crystal, space group, functional, remark, result, observed
ZnAg5Ca2, Cmcm, r²SCAN, -, reflectivity (450 nm) 78 %; reflectivity (550 nm) 81 %; reflectivity (633 nm) 80 %; reflectivity (650 nm) 80 %, -
Zn4Cu7Ni, P-1, r²SCAN, -, ⟨V_Bader⟩(Ni) 12.2 Å3; ⟨V_Bader⟩(Cu) 12.0 Å3; ⟨V_Bader⟩(Zn) 11.9 Å3, -
Zr2O(AsO4)2, C2/m, r²SCAN, -, effective mass of electrons along the crystallographic b axis 2.4 m_0; me* at 16° from a 4.2 m_0; electron effective mass at 16° from the normal to the ab plane 10 m_0, -
BaY4Au5, P4/mmm, r²SCAN, -, hyperbolic bandwidth 0.00 eV; average interband ε₂ between 800 and 2500 nm 33, -
Ni2MnNb, P4/mmm, r²SCAN, -, per-atom electron population of the occupied Nb(4d) states 4.5; occupied Nb 4d band center relative to the Fermi level -3.11 eV; per-atom electron population of the occupied Mn(3d) states 5.8; occupied Mn 3d band center relative to the Fermi level -2.56 eV; per-atom electron population of the occupied Ni(3d) states 8.8; occupied Ni 3d band center relative to the Fermi level -2.37 eV, -
PtRh4V, Cmmm, r²SCAN, -, density of states at the Fermi energy 0.70 per eV per atom, -
AlGa4Mg2, I4/mmm, r²SCAN, -, ⟨q_Bader⟩(Mg) 1.58 e; ⟨q_Bader⟩(Ga) -0.79 e; ⟨q_Bader⟩(Al) 0.01 e, -
SrRb2P2O6, C2/m, r²SCAN, -, effective mass of electrons 0.62 m_0, -
AlHf4GeC2, P-6m2, r²SCAN, -, imaginary part of the interband dielectric function at 3 eV 13; imaginary part of the interband dielectric function at 5 eV 8.1, -
Rh6RuV, P4/mmm, r²SCAN, -, mean atomic volume 14 A^3/atom, -
BePtSi, Pnma, r²SCAN, -, density of states at the Fermi energy 0.16 per eV per atom, -
bulk Janus 3R-molybdenum sulfoselenide, -, r2SCAN+rVV10, -, elastic stiffness constant C11 208 GPa; elastic stiffness constant C12 53.3 GPa; elastic stiffness constant C13 14.0 GPa; elastic stiffness constant C33 46.1 GPa; elastic stiffness constant C44 15.5 GPa; elastic stiffness constant C14 3.8 GPa, -
V2ULi2Se6, C2/m, r²SCAN, -, net magnetic moment μ 0.5 Bohr magnetons per atom, -
CoCm7Cl12, R-3, r2SCAN+U+rVV10, -, magnitude of the spin contribution to the cobalt magnetic moment in the presence of SOC 0.89 μ_B, -
Hf2Fe3Si, P63/mmc, r²SCAN, -, electric field gradient Vzz at Hf -5.46 ×10²¹ V/m²; electric field gradient asymmetry η at the hafnium nucleus 0.00; magnitude of the Hf quadrupole coupling constant 445 MHz; Hf NQR frequency ν_NQR (highest line) 95.3 MHz; electric field gradient Vzz at Fe -3.19 ×10²¹ V/m²; electric field gradient asymmetry η at the iron nucleus 0.52, -
C8H14CuN4O8, P21/c, r2SCAN+rVV10, -, O–H nearest-neighbor distance 0.97 Å; N–H nearest-neighbor distance 1.04 Å; C–H nearest-neighbor distance 1.08 Å; C–O nearest-neighbor distance 1.24 Å; first-neighbor distance r(N–N) 1.33 Å; C–N nearest-neighbor distance 1.34 Å, -
CrPuO4(OH)2, P-1, r²SCAN, -, effective mass of electrons 2.70 m_0, -
Pd2Nb3, I4/mmm, r²SCAN, -, imaginary part of the interband dielectric function at 3 eV 17; imaginary part of the interband dielectric function at 5 eV 12, -
AcPuO5H, C2/c, r²SCAN, -, separation of the two highest valence bands in the VBM spin channel 0.02 eV, -
Zr5Si4, P63/mcm, r²SCAN, -, "CIELAB lightness 77; a* value -1; b* 4; CIE 1976 a,b chroma 5", -
KAtCl4, I4/mcm, r2SCAN+rVV10, -, mean atomic volume 32 A^3/atom, -
Ni4La2Ge3Sb, P-4m2, r²SCAN, -, "CIELAB lightness 74; a* value -1; b* 7; CIE 1976 a,b chroma 7", -
Zn2Ni9Mn, P4/mmm, r²SCAN, -, imaginary part of the interband dielectric function at 3 eV 13; imaginary part of the interband dielectric function at 5 eV 7.6, -
PdCaBa, P21/m, r²SCAN, -, Ba 5d partial density of states at the Fermi level per eV per Ba atom 0.59; Ca 3d partial density of states at the Fermi level per eV per Ca atom 0.26; Pd 4d partial density of states at the Fermi level per eV per Pd atom 0.057, -
Pd4Ca3Sb4, Immm, r²SCAN, -, reflectivity (450 nm) 38 %; reflectivity (550 nm) 34 %; reflectivity (633 nm) 39 %; reflectivity (650 nm) 38 %, -
GaMn3, Fm-3m, r²SCAN, -, volume magnetization μ0M 0.76 T; spin polarization of the density of states at the Fermi level -2 %, "GaMn3 (D0_3, Fm-3m): saturation magnetisation 0.113 T (300 K, sputtered film on V (001))"
bcc Fe, Im-3m, r²SCAN, -, per-atom electron population of the occupied Fe(3d) states 6.8; occupied Fe 3d band center relative to the Fermi level -2.33 eV, -
Cs6Br2ClF3, C2/m, r2SCAN+rVV10 shifted to the HSE06 gap, -, long-wavelength index of refraction 1.61; high-frequency dielectric constant 2.60; n at 589 nm 1.63; birefringence Δn at long wavelengths 0.023; 589 nm birefringence 0.025; Abbe value 47, -
AlCu2BaS4, I222, r²SCAN, -, Cu–S nearest-neighbor distance 2.19 Å; Al–S nearest-neighbor distance 2.26 Å; Ba–S nearest-neighbor distance 3.18 Å, -
defect chalcopyrite cadmium indium selenide, I-4, r2SCAN+rVV10, -, convex hull distance ΔE_hull 0.0 meV/atom; cohesive energy of the solid 3.20 eV/atom; crystal density 5.46 g/cm^3, density 5.54 g/cm³ (β)
AlNi2Mg3, Fd-3m, r²SCAN, -, Drude plasma energy ħΩ_p 4.38 eV; rms band velocity at the Fermi level 5.44 ×10⁵ m/s; figure of merit ρ0λ 14.6 ×10⁻¹⁶ Ω m², -
Ga3RhSr, I4mm, r²SCAN, "metallic, and in good metals electrons carry most of the heat", carrier thermal conductivity at room temperature according to the Wiedemann–Franz law 26 W m-1 K-1; bulk modulus divided by modulus of rigidity 2.51; speed of longitudinal sound waves 4.13 km/s; speed of sound (transverse waves) 2.11 km/s; vm 2.36 km/s; T_Debye 258 K; lower limit of lattice thermal conductivity 0.63 W m-1 K-1, -